{"formula": "CrB-type GaLa", "xc": "DFT (r2SCAN)", "ρ_calc [g cm⁻³]": 6.18, "energy above the convex hull of competing phases [meV/atom]": -21, "E_coh [eV atom⁻¹]": 4.08, "DOS at EF [per eV per atom]": 0.65}
{"formula": "hexagonal Zr3Hf2Sb3", "sg": "P63/mcm", "xc": "DFT (r2SCAN)", "net spin moment [μ_B/atom]": 0.15}